DFT results

HSE06 hybrid DFT gives the (100) Ru3Cr surface (Imm2) (8.0 Å thick layer) a theoretical electronic band gap of 0.00 eV.